DFT results

When a W-for-Hf substitution next to a Sn-for-Hf substitution (WHf–SnHf) in baddeleyite-type HfO2 (charge -2, spin 1, about C1 symmetry, nucleus: Hf with 7 O at 2.04 to 2.24 Å, 3.39 Å from the atom with the most spin) is calculated with PBEsol on HSE06 geometries, the atomic spin population (Voronoi partitioning) is 0.012 electrons.